r²SCAN+rVV10 run on OH-terminated amorphous HfO2 (6.7 groups/nm²) with Mo(CO)5* from Mo(CO)6 adsorption (CO given off as the byproduct), reaction Mo(CO)5* + H2 → Mo(CO)4(H2)* + CO, 1.19 nm² surface unit cell (remark: not checked against measurements; one patch of a glass that a learned potential made; the ligand could probably leave far faster unaided) finished: surface reaction barrier starting from the adsorbed state = 1.21 eV, apparent barrier (transition state vs. separated reactants) = 1.10 eV